[PET-OMAD-S (machine-learned potential)] Hf2AgCd [P4mm], +3% (001) biaxial strain: energy relative to the unstrained cell = 8.271 meV/atom, mean in-plane stress, positive in tension = 1.915 GPa